ordered PbTe0.75S0.25 (Pm-3m, No. 221)
functional: r2SCAN meta-GGA
remark: doubtful: the cell and its end members may not have kept one structure
ΔE_mix vs. Fm-3m PbTe and Fm-3m PbS: 60.75 meV atom⁻¹